First-principles data

Compound  Symmetry  Theory  DOS within ~0.2 eV of EF [states/eV per atom]
MoS3  Cmcm  optB86b-vdW+U  0.358